Calculated properties

| crystal | system | theory | remark | ⁶⁷Zn C_Q [MHz] |
|---|---|---|---|---|
| low-density a-InGaZnO4 (ρ = 5.24 g/cm³) | Zn atom (bonded to 5 O at 2.01 to 2.13 Å), defect-free quenched configuration #4 | r²SCAN with semicore states | such values missed their lab check; a learned potential made the glass | 22.4 |